First-principles data

compound & symmetry & case & functional & remark & result & expt. \\
\hline
TaMnAl(0 1 3) & Imma & - & DFT (r2SCAN) & - & surface formation energy 2.39 J/m^2 & - \\
PbO2 & P-3m1 & - & hybrid DFT (HSE06) & - & calculated energy gap 1.34 eV & PbO2 (β, P42/mnm): optical gap 1.7 eV \\
ordered Sn$_{0.5}$Ge$_{0.5}$ & Pmma & - & DFT (r2SCAN) & - & bulk elastic modulus 53 GPa & - \\
ReFeNi$_2$ & Cmcm & - & DFT (r2SCAN) & - & ΔH$_f$ 0.07 eV/atom & - \\
NiP2Se7 & P-3m1 & - & r²SCAN+rVV10 & - & D$_{calc}$ 5.60 g/cm^3; signed distance to the hull of all other phases (positive above) 211 meV/atom; cohesion energy 3.04 eV/atom; DOS(E$_F$) 0.47 per eV per atom & - \\
CuMgCoO3 & P21/m & - & r²SCAN+U & - & ΔH$_f$ -1.69 eV/atom & - \\
Cs2AgO(NO3) & Pca21 & - & hybrid DFT (HSE06) & - & calculated energy gap 2.35 eV & - \\
Cs$_2$BeO$_2$ & I4/mmm & - & DFT (r2SCAN) & - & volume per atom 24.4 Å3/atom & - \\
Ba2Ca3O5 & P3 & - & DFT (r2SCAN) & - & volume per atom 17.3 Å3/atom & - \\
BaCu$_3$NbO$_5$ & P1 & - & DFT (r2SCAN) & - & net magnetic moment μ 0.00 Bohr magnetons per atom & - \\
Mn$_2$SiO$_4$(3$\bar{1}$$\bar{2}$1) & R$\bar{3}$ & - & DFT (r2SCAN) & perhaps lowered by a distortion & surface formation energy 1.16 J/m^2 & - \\
InIrO & P2$_1$/c & - & DFT (r2SCAN) & - & volume per atom 14.4 Å3/atom & - \\
Sr$_4$O$_3$ & P4mm & - & DFT (r2SCAN) & the magnetic order is undecided & largest local moment 0.08 Bohr magnetons; saturation magnetic polarisation J$_s$ 0.01 T; abs((N_↑ − N_↓)/(N_↑ + N_↓)) at E$_F$ 17 % & - \\
CsInO$_2$ & Pbca & - & DFT (r2SCAN) & - & calculated energy gap 2.54 eV & - \\
Ru$_2$Pd$_3$Sb$_5$ & P2$_1$2$_1$2$_1$ & spin polarisation off & r²SCAN+rVV10 & - & ΔH$_f$ -0.32 eV/atom & - \\
Li5BiO & P4/nmm & - & DFT (r2SCAN) & - & volume per atom 16.7 Å3/atom & - \\
Sc$_4$PdPt & Pmc2$_1$ & - & DFT (r2SCAN) & - & net magnetic moment μ 0.00 Bohr magnetons per atom & - \\
NiFeHTeO$_6$ & P2$_1$ & - & r²SCAN+U & - & D$_{calc}$ 5.65 g/cm^3 & - \\
ordered In$_{0.2}$Al$_{0.8}$As & C2 & - & r²SCAN+rVV10 & - & calculated energy gap 1.71 eV & - \\
ThZr$_5$Ni$_2$ & Cm & - & DFT (r2SCAN) & - & volume per atom 20.9 Å3/atom & - \\
ScMo$_3$O$_6$ & Ia$\bar{3}$ & - & r²SCAN+U & - & energy lowering from the most stable collinear to a non-collinear spin structure 1.5 meV per magnetic atom; non-collinear energy gain ΔE at fixed cell and atomic positions 5.3 meV per magnetic atom; energy lowering from the most stable planar or collinear to a non-coplanar spin structure 0.9 meV per magnetic atom; stabilization energy of the most stable spin configuration found, collinear or not, relative to the trial's own configuration 1.5 meV per magnetic atom; angle between the nearest non-collinear spins 120 degrees; net magnetisation per magnetic atom with non-collinear spins allowed 0.00 Bohr magnetons & - \\
AuZn(10$\bar{1}$0) & P31m & - & DFT (r2SCAN) & - & work function Φ 4.82 eV & - \\
KHf10Ta20Te10 & I4/m & - & DFT (r2SCAN) & - & D$_{calc}$ 11.12 g/cm^3; signed distance to the hull of all other phases (positive above) 82 meV/atom; cohesion energy 6.36 eV/atom; DOS(E$_F$) 0.85 per eV per atom & - \\
PrH$_3$ & C2/m & - & DFT (r2SCAN) & - & volume per atom 10.5 Å3/atom & - \\
ZnV$_2$O$_6$ & Pbcn & - & r²SCAN+rVV10 & - & net magnetic moment μ 0.00 Bohr magnetons per atom & - \\
ZnGaN$_2$ & P3m1 & - & DFT (r2SCAN) & - & net magnetic moment μ 0.00 Bohr magnetons per atom & - \\
ordered Cd$_{0.4}$Zn$_{0.6}$O & P3m1 & - & DFT (r2SCAN) & - & net magnetic moment μ 0.01 Bohr magnetons per atom & - \\
Cu$_2$FeAlO$_4$ & P$\bar{3}$m1 & - & r²SCAN+U & - & ΔH$_f$ -1.81 eV/atom & - \\
Ni$_2$CuC$_2$ & P$\bar{3}$m1 & - & DFT (r2SCAN) & the magnetic order is undecided & largest local moment 0.82 Bohr magnetons; saturation magnetic polarisation J$_s$ 0.33 T; abs((N_↑ − N_↓)/(N_↑ + N_↓)) at E$_F$ 67 %; lowest energy among non-FM spin configurations, referenced to FM 0.0 meV per magnetic atom & - \\
NiPd$_2$Cu(2 1 2) & P4/mmm & - & DFT (PBEsol) & - & surface formation energy 1.98 J/m^2 & - \\
BaSb$_2$O$_6$(2$\bar{1}$$\bar{1}$2) & P$\bar{3}$1m & - & DFT (r2SCAN) & - & surface formation energy 0.95 J/m^2 & - \\
L21 Fe$_2$VSi & - & double counting: fixed, bands: r2scan, kelvin: 600 & r²SCAN+DMFT at 600 K with a fixed double counting & - & magnetic-ion character at the poorer band edge in DMFT, set to 0 if gapless or if a wide band determines the gap 0.00 % & - \\